formula	space group	functional	remark	ρph along the a axis at 373 K [μΩ-cm]	phonon-limited electrical resistivity along c at 373 K [μΩ-cm]	phonon-limited electrical resistivity at 373 K, averaged over directions [μΩ-cm]
Re3N (rhenium nitride)	P-6m2	PBEsol + Boltzmann transport	the same calculation in r2SCAN missed its lab check	20.7	12.8	17.1
epsilon-Ti2N	-	r2SCAN + Boltzmann transport	this method missed its lab check	50.9	17.8	31.4